r²SCAN+rVV10 gives a freestanding (112)-oriented tetragonal Hf0.5Zr0.5O2 (P42/nmc) thin film with a thickness of 8 cation layers (orientation referred to a 3.6 Å × 3.6 Å × 5.2 Å cell, cation planes alternately Hf and Zr, 3 surface O per 37 Å² on each face replaced with 2 F apiece) (remark: not checked against measurements; the film left that phase as it relaxed, and what it became depends on the search) a mean cation–fluorine bond length for 1-fold coordinated surface fluorine of 1.88 angstrom, an average partial charge (Bader) on surface F attached to 1 cation of -0.65 e, a mean bond length of surface fluorine with 2 cation neighbours of 2.15 angstrom, an average Bader charge of 2-fold coordinated surface F of -0.76 e, a mean bond length of surface fluorine with 3 cation neighbours of 2.29 angstrom and an average Bader charge of 3-fold coordinated surface F of -0.77 e. r²SCAN+rVV10 gives an unsupported 8-cation-layer ZrO2 (111) slab cleaved from the monoclinic P21/c phase (4 O replaced by 2 F apiece on each surface per 49 Å² cell) (remark: not checked against measurements) a mean cation–fluorine bond length for 1-fold coordinated surface fluorine of 1.89 angstrom, an average partial charge (Bader) on surface F attached to 1 cation of -0.66 e, a mean bond length of surface fluorine with 2 cation neighbours of 2.16 angstrom, an average Bader charge of 2-fold coordinated surface F of -0.75 e, a mean bond length of surface fluorine with 3 cation neighbours of 2.25 angstrom and an average Bader charge of 3-fold coordinated surface F of -0.78 e. r²SCAN+rVV10 gives a free-standing (110) film of 5 cation layers cut from polar orthorhombic (Pmn21) HfO2 (indexed on a 3.4 × 5.1 × 3.8 Å cell, with 1 HF taken up on each face per 47 Å² cell) (remark: not checked against measurements) a mean cation–fluorine bond length for 1-fold coordinated surface fluorine of 1.96 angstrom, an average partial charge (Bader) on surface F attached to 1 cation of -0.73 e, a mean bond length of surface oxygen with 2 cation neighbours of 2.04 angstrom, an average Bader charge of 2-fold coordinated surface O of -1.30 e, a mean bond length of surface oxygen with 3 cation neighbours of 2.14 angstrom and an average Bader charge of 3-fold coordinated surface O of -1.32 e.